Computed values

Compound, Case, Method, Remark, Result
amorphous silicon oxycarbide with 9% C and no H (modelled as Si42C10O64), "one NO molecule, at one cell's bottleneck, in a ring of 8 Si, 1 C and 7 O atoms, centred 2.29 Å from the nearest atom of the undisturbed glass, closest contact O to O 2.50 Å", r2SCAN on r2SCAN+rVV10 geometries, not checked against measurements; the glass is a bond-switching model; the search can miss sites where the gas takes an electron or reacts; the barrier is only a lower bound for its path, "barrier to permeation (highest point of the easiest path through the glass, relative to the free gas) 0.69 eV; barrier to diffusion (highest point of the easiest path through the glass, relative to the lowest site) 0.87 eV"
As2Se3 in the amorphous state, "one NO molecule, closest guest–host pair N···Se at 2.56 Å, in one cell's bottleneck centred 1.83 Å from the nearest atom of the glass without the guest", rev-vdW-DF2 on r2SCAN+rVV10 geometries, not checked against measurements; a learned potential made the glass; the search can miss sites where the gas takes an electron or reacts; a lower path may be missing, "barrier to permeation (highest point of the easiest path through the glass, relative to the free gas) 0.43 eV; barrier to diffusion (highest point of the easiest path through the glass, relative to the lowest site) 0.76 eV"
LaAlO3 in the amorphous state, one H2O molecule, PBE0-D3(BJ) on r2SCAN+rVV10 geometries, "not checked against measurements; a learned potential made the glass; for the intact gas, which may also react with the glass; may be too low, as a cell with no path isn't counted; in some cells the gas reacts beyond the saddle, or one of the path's saddles is unconfirmed, so the barrier may be too low, or a lower path may be missing", "barrier to permeation (highest point of the easiest path through the glass, relative to the free gas, median from one cell) 1.56 eV; barrier to diffusion (highest point of the easiest path through the glass, relative to the lowest site, median from one cell) 2.68 eV"
GeS2 in the amorphous state, "one Xe atom, closest guest–host pair Xe···S at 3.29 Å, in one cell's bottleneck centred 1.48 Å from the nearest atom of the glass without the guest", r2SCAN+rVV10, "not checked against measurements; a learned potential made the glass; the barrier is only a lower bound for its path; the top is approximate, as no saddle converged", "barrier to permeation (highest point of the easiest path through the glass, relative to the free gas) 1.20 eV; barrier to diffusion (highest point of the easiest path through the glass, relative to the lowest site) 1.33 eV; zero-point correction to the barrier to permeation 0.01 eV"
bond-switching model of amorphous SiO2 at normal density, "one Xe atom, at one cell's bottleneck, in a ring of 7 Si and 7 O atoms, centred 2.19 Å from the nearest atom of the undisturbed glass, closest contact Xe to O 2.77 Å", PBE0-D3(BJ) on r2SCAN+rVV10 geometries, not checked against measurements; the glass is a bond-switching model, "barrier to permeation (highest point of the easiest path through the glass, relative to the free gas) 3.11 eV; barrier to diffusion (highest point of the easiest path through the glass, relative to the lowest site) 3.49 eV"
Hf2Si2O5N2 in the amorphous state, "one He atom, at one cell's bottleneck, in a ring of 2 Hf, 6 Si, 1 N and 7 O atoms, centred 1.97 Å from the nearest atom of the undisturbed glass, closest contact He to O 2.19 Å", r2SCAN+rVV10, not checked against measurements; a learned potential made the glass, "barrier to permeation (highest point of the easiest path through the glass, relative to the free gas) 0.60 eV; barrier to diffusion (highest point of the easiest path through the glass, relative to the lowest site) 0.63 eV; zero-point correction to the barrier to permeation 0.06 eV"
Sc2O3 in the amorphous state, "one Kr atom, at one cell's bottleneck, in a ring of 5 Sc and 5 O atoms, centred 1.29 Å from the nearest atom of the undisturbed glass, closest contact Kr to O 2.54 Å", PBE0-D3(BJ) on r2SCAN+rVV10 geometries, not checked against measurements; a learned potential made the glass; bonds of the glass change; a lower path may be missing, "barrier to permeation (highest point of the easiest path through the glass, relative to the free gas) 5.78 eV; barrier to diffusion (highest point of the easiest path through the glass, relative to the lowest site) 3.00 eV"
Al3O3N in the amorphous state, "one Kr atom, closest guest–host pair Kr···Al at 2.45 Å, in one cell's bottleneck centred 1.16 Å from the nearest atom of the glass without the guest", rev-vdW-DF2 on r2SCAN+rVV10 geometries, not checked against measurements; a learned potential made the glass; bonds of the glass change; the gas only turns or shifts at the saddle; a lower path may be missing, "barrier to permeation (highest point of the easiest path through the glass, relative to the free gas) 6.20 eV; barrier to diffusion (highest point of the easiest path through the glass, relative to the lowest site) 4.35 eV"
non-crystalline SiOₓ of composition x = 1.5 (Si44O66 cell), one triplet O2 molecule, rev-vdW-DF2 on r2SCAN+rVV10 geometries, not checked against measurements; the glass is a bond-switching model; the search can miss sites where the gas takes an electron or reacts, "barrier to permeation (highest point of the easiest path through the glass, relative to the free gas, median over 5 cells) 0.71 eV; barrier to diffusion (highest point of the easiest path through the glass, relative to the lowest site, median over 5 cells) 0.94 eV"
La2Si2O7 in the amorphous state, one Ar atom, r2SCAN on r2SCAN+rVV10 geometries, "not checked against measurements; a learned potential made the glass; in some cells one of the path's saddles is unconfirmed, so the barrier may be too low, or what the saddle joins is unconfirmed, or the top is approximate, as no saddle converged", "barrier to permeation (highest point of the easiest path through the glass, relative to the free gas, median over 5 cells) 3.04 eV; barrier to diffusion (highest point of the easiest path through the glass, relative to the lowest site, median over 5 cells) 2.42 eV"
Zr2Al2O7 in the amorphous state, "one H2 molecule, closest guest–host pair H···O at 1.61 Å, in one cell's bottleneck centred 1.3 Å from the nearest atom of the glass without the guest", PBE0-D3(BJ) on r2SCAN+rVV10 geometries, "not checked against measurements; a learned potential made the glass; bonds of the glass change; for the intact gas, which may also react with the glass; the gas reacts beyond the saddle", "barrier to permeation (highest point of the easiest path through the glass, relative to the free gas) 2.04 eV; barrier to diffusion (highest point of the easiest path through the glass, relative to the lowest site) 1.61 eV"
Ga2O3 in the amorphous state, one Ar atom, PBE0-D3(BJ) on r2SCAN+rVV10 geometries, "not checked against measurements; a learned potential made the glass; in some cells a lower path may be missing, or the top is approximate, as no saddle converged, or one of the path's saddles is unconfirmed, so the barrier may be too low, or what the saddle joins is unconfirmed", "barrier to permeation (highest point of the easiest path through the glass, relative to the free gas, median over 5 cells) 4.23 eV; barrier to diffusion (highest point of the easiest path through the glass, relative to the lowest site, median over 5 cells) 3.35 eV"
SnO2 in the amorphous state, "one Ne atom, at one cell's bottleneck, in a ring of 5 Sn and 5 O atoms, centred 1.64 Å from the nearest atom of the undisturbed glass, closest contact Ne to O 2.19 Å", PBE0-D3(BJ) on r2SCAN+rVV10 geometries, not checked against measurements; a learned potential made the glass, "barrier to permeation (highest point of the easiest path through the glass, relative to the free gas) 2.92 eV; barrier to diffusion (highest point of the easiest path through the glass, relative to the lowest site) 2.23 eV"
amorphous TiSi2O6, "one CO2 molecule, at one cell's bottleneck, in a ring of 3 Ti, 3 Si and 6 O atoms, centred 2.28 Å from the nearest atom of the undisturbed glass, closest contact O to O 2.58 Å", PBE0-D3(BJ) on r2SCAN+rVV10 geometries, "not checked against measurements; a learned potential made the glass; for the intact gas, which may also react with the glass", "barrier to permeation (highest point of the easiest path through the glass, relative to the free gas) 0.94 eV; barrier to diffusion (highest point of the easiest path through the glass, relative to the lowest site) 1.41 eV"
GeSe2 in the amorphous state, one Xe atom, r2SCAN+rVV10, "not checked against measurements; a learned potential made the glass; in some cells what the saddle joins is unconfirmed, or counted from a lower form of the glass, or the top is approximate, as no saddle converged", "barrier to permeation (highest point of the easiest path through the glass, relative to the free gas, median over 5 cells) 1.24 eV; barrier to permeation with zero-point energy (highest point of the easiest path through the glass, relative to the free gas, median over 5 cells) 1.25 eV; barrier to diffusion (highest point of the easiest path through the glass, relative to the lowest site, median over 5 cells) 1.33 eV; barrier to diffusion with zero-point energy (highest point of the easiest path through the glass, relative to the lowest site, median over 5 cells) 1.33 eV"
Y2Si2O7 in the amorphous state, "one H2O molecule, closest guest–host pair H···O at 1.35 Å, in one cell's bottleneck centred 1.81 Å from the nearest atom of the glass without the guest", r2SCAN on r2SCAN+rVV10 geometries, "not checked against measurements; a learned potential made the glass; bonds of the glass change; for the intact gas, which may also react with the glass; the gas reacts beyond the saddle; a lower path may be missing", "barrier to permeation (highest point of the easiest path through the glass, relative to the free gas) 2.02 eV; barrier to diffusion (highest point of the easiest path through the glass, relative to the lowest site) 2.71 eV"